Calculated properties

orthorhombic hafnium zirconium oxide (HfZrO4) (space group #59), (100) facet, 5.4 Å film
functional: PBE0@PBE
VBM depth below vacuum: 6.21 eV

rhombohedral bismuth oxide (Bi2O3) (space group #167), (0001) facet, 6.9 Å film
functional: PBEsol
VBM depth below vacuum: 4.05 eV

MoO3-II (space group P21/m), sheet, 1 layer
functional: SCAN
VBM depth below vacuum: 8.89 eV
observed: MoO3 (Pnma): ionisation energy = 9.5 eV

orthorhombic gallium aluminum nitride (GaAlN2) (space group #31), (100) facet, 6.3 Å film
functional: HSE06@PBE
VBM depth below vacuum: 6.77 eV